{"compound": "AgAsCa2", "space_group": "Fm-3m", "method": "PET-MAD-S 1.6 (machine-learned potential)", "remark": "without LO-TO splitting", "highest phonon wavenumber at q = 0 (without LO–TO splitting) [cm-1]": 181}
{"compound": "Al2SSe3Sn2", "space_group": "Fmm2", "method": "GGA-PBEsol", "K0 [GPa]": 40}